Calculated properties

We ran DFT-r2SCAN on the neutral O vacancy (V_O) in BaSrMgTaO6 (F-43m, #216) (40-atom supercell, elemental reference states) and found that its E_form is -0.23 eV.